Crystal; Symmetry; System; Method; Chemical ordering energy from a cluster expansion fitted to a machine-learning potential [meV per atom]
Fe6Ga2Al; C2/m, #12; pair: Fe Ga; PET-OMATPES, in a cluster expansion on structures that the potential relaxed and DFT didn't; 82